Calculated properties

At the RPBE level, CaRh2B2(001) surface (space group Fddd, No. 70) shows an adsorption energy of O by RPBE of -0.94 eV.